Cd5S4Se (Imm2) by PET-MAD-S 1.6 (machine-learned potential) → volume 26 A^3/atom
C15 Au2Na by DFT (PBEsol) → crystal density 11.68 g cm⁻³, average nearest-neighbor distance 2.915 Å, a-axis length 7.797 Å, mean Na-site bond distance (CN = 16) 3.269 Å [measured: a = 7.85 Å (C15)]